r2SCAN ΔSCF predicts that a Ga atom (neighbours O at 1.82, 1.84, 1.84 and 1.90 Å; nearest metal Zn at 3.05 Å) in a-GaZnO (Ga:Zn = 2:1) (quenched structure 3, no defects) (remark: not checked against measurements; a learned potential made the glass) has a gallium 2p core-level binding energy minus its mean value in the film without defects of 0.03 eV.
HSE06 ΔSCF on r2SCAN geometries gives a Ga atom (neighbours O at 1.81, 1.84, 1.85 and 1.91 Å; nearest metal In at 3.10 Å; 2.43 Å from the defect) at interstitial H (charge +1; as a hydroxyl; nearest metals Ga at 2.4 Å, Zn at 2.5 Å, In at 2.9 Å, Zn at 3.0 Å and Ga at 3.3 Å) in amorphous phase of InGaZnO4 (3 K/ps quench) (remark: not checked against measurements; a learned potential made the glass; without the cell's charged background, about 0.2 eV higher per unit of positive charge) a gallium 2p core-level binding energy minus its mean value in the film without defects of 0.53 eV.
r2SCAN ΔSCF predicts that a random atom in a-InGaO (In:Ga = 2:1) (no defects introduced) (remark: not checked against measurements; a learned potential made the glass) has a ΔEB(Ga 2p) relative to the Ga average in the defect-free film (mean of 16 sites) of 0.01 eV, a Ga 2p core-level binding energy shift relative to the Ga average in the defect-free film (minimum over 16 sites) of -0.67 eV, a Ga 2p chemical shift with respect to the average Ga 2p binding energy in the defect-free film, highest of 16 sites of 0.47 eV, a Ga 2p binding energy shift scatter (1σ, 16 sites) of 0.28 eV, a site-averaged Ga 2p CLS in 4-fold oxygen coordination (7 sites, site BE minus mean Ga BE in the defect-free film) of 0.08 eV and a site-averaged Ga 2p CLS in 5-fold oxygen coordination (8 sites, site BE minus mean Ga BE in the defect-free film) of 0.04 eV.
HSE06 ΔSCF on r2SCAN geometries gives a Ga atom (with a share of the trapped electrons; neighbours O at 1.92, 2.01, 2.01 and 2.11 Å; nearest metal Ga at 2.46 Å; 3.34 Å from the defect) at interstitial H (charge -1; as a hydroxyl; nearest metals Ga at 2.5 Å, Ga at 2.6 Å, Ga at 3.1 Å, Ga at 3.1 Å and Ga at 3.2 Å) in am-Ga2O3 (remark: not checked against measurements; a learned potential made the glass; metals trap two of the electrons; includes a lasting rearrangement of the glass; without the cell's charged background, about 0.2 eV higher per unit of positive charge) a gallium 2p core-level binding energy minus its mean value in the film without defects of -1.08 eV.
HSE06 ΔSCF on r2SCAN geometries gives a Ga atom (neighbours O at 1.87, 1.91, 1.91 and 1.95 Å; H at 1.74 Å; nearest metal Ga at 2.76 Å; 1.74 Å from the defect) at an O vacancy with two H 4.2 and 7.2 Å away (charge +2; as one H on metal and a hydroxyl; the missing O was bonded to 3 Ga; the metals nearest to the vacant site are Ga at 1.9 Å, Ga at 2.2 Å, Ga at 2.3 Å, Ga at 3.0 Å and Ga at 3.0 Å) in a-InGaO (In:Ga = 1:5) (remark: not checked against measurements; a learned potential made the glass; without the cell's charged background, about 0.2 eV higher per unit of positive charge) a gallium 2p core-level binding energy minus its mean value in the film without defects of 0.06 eV.